Calculations on Rb<sub>2</sub>Zn<sub>3</sub>O<sub>4</sub> (rubidium zinc oxide) (C2/c, #15) with HSE yield an ε<sub>∞</sub> of 3.32, a refr. index of 1.82, a double refraction of 0.034, a below-gap reflectance of 0.085 and an electronic contribution to the polarizability of 14.5 Å³ per formula unit.